According to r2SCAN+rVV10, the reaction O-SiMe3* + AlMe3 → O-AlMe2* + SiMe4 (inhibitor's displacement; following O-H* + SiMe3(NMe2) → O-SiMe3* + HNMe2; the grafted Si is bonded to one O of the surface) on α-cristobalite SiO2(101) with 4.9 Q3 silanols (single Si-OH) per nm² (1.63 nm² simulation cell) has an Al-O internuclear distance across the new bond in the optimized product structure of 1.74 Å.

According to r2SCAN+rVV10, the reaction OH* + Hthd → thd* + H2O (Hthd = 2,2,6,6-tetramethyl-3,5-heptanedione (enol)) on amorphous Al2O3 with 7.2×10¹⁴ OH/cm² (2.22 nm² periodic slab model) (remark: one patch of a glass that a learned potential made; the slab has a lower form) has a length of the Al-O bond created by the reaction, measured in the product of 1.77 Å.